Computed values

Within rigid-ion Morse (force field), BaSrTi2O6 in Fm-3m (-4.5% biaxial strain in the (001) plane) is found to have an energy relative to the unstrained cell of 42.49 meV/atom and a mean in-plane stress, positive in tension of -13.10 GPa.
cubic caesium lead bromide (under biaxial strain of +2% in the (111) plane) was studied in AM05, where its energy relative to the unstrained cell equals 2.001 meV/atom and its mean in-plane stress, positive in tension equals 0.401 GPa.
wurtzite indium monoantimonide ([1-100]–[11-20] shear strain: +2.25%) was studied in DFT-LDA, where its energy relative to the unstrained cell equals 1.035 meV/atom and its shear stress equals 0.472 GPa.
Al2NP in P3m1, no. 156 (under biaxial strain of -2.25% in the (10-10) plane) was studied in optB86b-vdW, where its energy relative to the unstrained cell equals 12.08 meV/atom and its mean in-plane stress, positive in tension equals -5.728 GPa.
Within PBE+D3(BJ), hafnium tin selenide (HfSnSe4) in P-3m1, no. 164 (under biaxial strain of +1.6% in the (0001) plane) is found to have an energy relative to the unstrained cell of 5.021 meV/atom and a mean in-plane stress, positive in tension of 1.989 GPa.
Fe4Pt3Pd intermetallic in Cmmm, no. 65 (under biaxial strain of -0.5% in the (010) plane) was studied in PET-OMat-S (machine-learned potential), where its energy relative to the unstrained cell equals 0.860 meV/atom and its mean in-plane stress, positive in tension equals -1.981 GPa.
Within MACE-MPA-0 (machine-learned potential), In5GaN6 in Cm (+1.6% uniaxial strain along [001]) is found to have an energy relative to the unstrained cell of 1.691 meV/atom and a uniaxial stress, positive in tension of 2.228 GPa.
ordered W0.5Mo0.5S2 in P-6m2, no. 187 (under biaxial strain of -1% in the (0001) plane) was studied in GFN1-xTB (tight binding) (remark: doubtful: it relaxed to a cell whose proportions differ from the given one's by over 8%), where its energy relative to the unstrained cell equals 2.367 meV/atom and its mean in-plane stress, positive in tension equals -2.226 GPa.
HfGe4SiN8 in R3m, no. 160 (under biaxial strain of +1.6% in the (10-10) plane) was studied in r2SCAN meta-GGA, where its energy relative to the unstrained cell equals 7.119 meV/atom and its mean in-plane stress, positive in tension equals 7.170 GPa.
KB2C6 in Amm2, no. 38 (ε_[010] = +1%, uniaxial) was studied in SevenNet-0 (machine-learned potential), where its energy relative to the unstrained cell equals 1.349 meV/atom and its uniaxial stress, positive in tension equals 3.103 GPa.
tantalum tungsten platinum silicide (Ta2WPtSi4) in Pm, no. 6 (+1.5% strain along the [010] axis, no transverse cell relaxation) was studied in PET-OMAD-S (machine-learned potential), where its energy relative to the unstrained cell equals 2.923 meV/atom and its uniaxial stress, positive in tension equals 4.004 GPa.
Y2Ru3Ni intermetallic in R-3m, no. 166 (under biaxial strain of +2% in the (11-20) plane) was studied in PET-OMAD-S (machine-learned potential), where its energy relative to the unstrained cell equals 5.333 meV/atom and its mean in-plane stress, positive in tension equals 2.678 GPa.
Within PET-MAD-S 1.6 (machine-learned potential), ordered Ba0.5Sr0.5FCl in Imma, no. 74 (ε_[010] = -0.5%, uniaxial) is found to have an energy relative to the unstrained cell of 0.095 meV/atom and a uniaxial stress, positive in tension of -0.284 GPa.
tetragonal potassium chlorostannate (ε_[001] = +1.5%, uniaxial) was studied in GGA-PBE, where its energy relative to the unstrained cell equals 0.177 meV/atom and its uniaxial stress, positive in tension equals 0.173 GPa.
Within MACE-MPA-0 (machine-learned potential), ordered Zr2AlSb0.5P0.5 in Pm, no. 6 (+3% equibiaxial strain in (001), other strain components zero) is found to have an energy relative to the unstrained cell of 27.93 meV/atom and a mean in-plane stress, positive in tension of 7.057 GPa.
Within SevenNet-l3i5+D3(BJ) (machine-learned potential), Al3P2As in P3m1 (-0.5% uniaxial strain along [0001]) is found to have an energy relative to the unstrained cell of 0.213 meV/atom and a uniaxial stress, positive in tension of -0.656 GPa.
Within PET-OMAD-S (machine-learned potential), Sr2BaGe3O9 in P4/mmm, no. 123 (+4.5% equibiaxial strain in (110), other strain components zero) is found to have an energy relative to the unstrained cell of 54.03 meV/atom and a mean in-plane stress, positive in tension of 15.03 GPa.
Within EAM (force field), TiTaAl2 intermetallic in P3m1, no. 156 (under biaxial strain of +1.2% in the (0001) plane) (remark: doubtful: it relaxed to a cell whose proportions differ from the given one's by over 8%) is found to have an energy relative to the unstrained cell of 2.614 meV/atom and a mean in-plane stress, positive in tension of 1.881 GPa.
SmB5P in P4mm, no. 99 (ε_[001] = +1.2%, uniaxial) was studied in SevenNet-0 (machine-learned potential), where its energy relative to the unstrained cell equals 0.135 meV/atom and its uniaxial stress, positive in tension equals 0.336 GPa.
Within WC, ordered LiTa0.5Nb0.5O3 in C2, no. 5 (+1.5% strain along the [010] axis, no transverse cell relaxation) is found to have an energy relative to the unstrained cell of 1.734 meV/atom and a uniaxial stress, positive in tension of 3.132 GPa.
Within PET-OMat-S (machine-learned potential), ordered Sn0.3Si0.7 in R3m, no. 160 (under biaxial strain of -0.8% in the (0001) plane) is found to have an energy relative to the unstrained cell of 1.368 meV/atom and a mean in-plane stress, positive in tension of -1.142 GPa.
ordered Cd0.5Zn0.5WO4 in P2, no. 3 (ε_[010] = +3%, uniaxial) was studied in PET-OMat-S (machine-learned potential), where its energy relative to the unstrained cell equals 3.043 meV/atom and its uniaxial stress, positive in tension equals 2.384 GPa.
ordered W0.5Mo0.5S0.75Se1.25 in P3m1, no. 156 (-3% equibiaxial strain in (0001), other strain components zero) was studied in MACE-MPA-0+D3(BJ) (machine-learned potential), where its energy relative to the unstrained cell equals 31.32 meV/atom and its mean in-plane stress, positive in tension equals -9.136 GPa.
Within MACE-MPA-0+D3(BJ) (machine-learned potential), ZnPbSSe in P3m1, no. 156 (ε_[1-100] = -0.75%, uniaxial) is found to have an energy relative to the unstrained cell of 0.161 meV/atom and a uniaxial stress, positive in tension of -0.276 GPa.